Compound & Theory & E$_{final}$ − E$_{initial}$ for the jump [eV] & Migration energy barrier [eV] \\
\hline
O hopping along Si⁰-Si³⁺-O at a Si(001)/SiO2 interface, model B (entry 5: Si-Si 2.34 Å, Si-O-Si 137°) & PET-MAD (a learned potential) & 4.84 & 5.62 \\
Ge hopping along Si⁰-Si³⁺-O at a Si(110)/SiO2 interface, model D (entry 6: Si-Si 2.37 Å, Si-O-Si 125°) & HSE06 & 0.492 & 1.00 \\